DFT results

Q: What does GFN1-xTB (tight binding) give for Al$_{2}$PAs (space group P-4m2) (P-4m2 order with 22% unlike pairs)?
A: The volume is 21.5 Å³ per atom.

Q: What does GGA-PBE give for the hafnium zirconium oxide HfZr$_{3}$O$_{8}$ (space group C2/c)?
A: The volume is 11.5 Å³ per atom.

Q: What does PBE+D3(BJ) give for the lead zinc oxide PbZnO$_{2}$ (space group P4/nmm) (+3% biaxial strain in the (001) plane)?
A: The volume is 18.6 Å³ per atom.

Q: What does PET-MAD-S 1.6 (machine-learned potential) give for SiGe (space group P3m1)?
A: The formation energy is 0.01 eV per atom.

Task: estimate the HSE06@PBE result for Sn$_{6}$SiO$_{8}$ (space group P6$_{3}$mc).
Answer: theoretical smallest direct gap 2.398 eV

Q: What does GGA-PBEsol give for In$_{3}$Al$_{2}$NSb$_{4}$ (space group R3m)?
A: The volume is 28.5 Å³ per atom.

Q: What does r²SCAN give for the niobium hafnium carbide Nb$_{4}$Hf$_{2}$C$_{3}$ (space group C2/m)?
A: The density is 9.553 g/cm³, the mean distance to the nearest neighbour is 2.204 Å, the lattice constant a is 16.59 Å, the lattice constant b is 3.163 Å, the lattice constant c is 5.068 Å and the β of the conventional cell is 91.28 °.

Task: estimate the GGA-PBEsol result for the scandium copper indium oxide ScCu$_{3}$In$_{2}$O$_{6}$ (space group C2/m) (+2.4% biaxial strain in the (001) plane).
Answer: lattice constant a 17.47 Å, lattice constant b 3.353 Å, lattice constant c 5.963 Å, density 5.632 g/cm³, mean distance to the nearest neighbour 1.907 Å and shortest distance from Cu to its first shell of neighbours 1.813 Å